Calculated properties

| Crystal | Symmetry | Functional | Remark | ΔE_mix vs. I4/mmm ZrTiAs and I4/mmm ZrVAs [meV/atom] |
|---|---|---|---|---|
| VTiZr₂As₂ | Immm | PBEsol | doubtful | -12.38 |